Calculated properties

[HSE] α-Al2O3 (R-3c), Cd-on-Al substitution, charge +1, spin 1, about C3 symmetry, nucleus: Al with 6 O at 1.82 to 1.96 Å, 1.9 Å from the atom with the most spin, mean of 3 alike (remark: the isotropic part lacks core polarization): ²⁷Al Fermi contact coupling A_iso = -6.22 MHz, ²⁷Al dipolar hyperfine coupling b (A_∥ = a_iso + 2b) = -0.26 MHz